Calculated properties

monoclinic Hf2VSnS8 in P2/m, no. 10 was studied in PBEsol+DMFT, where its max. long-lived d moment (PM state) equals 1.078 μ_B and its instantaneous d-shell moment (maximum over sites) equals 1.864 μ_B.

Within PBEsol+DMFT, a tetragonal MnGaSi(001) slab in I4/mmm, no. 139 (thickness t = 9.2 Å) is found to have a max. long-lived d moment (PM state) of 0.187 μ_B, an instantaneous d-shell moment (maximum over sites) of 1.782 μ_B and a QP mass enhancement of 1.218.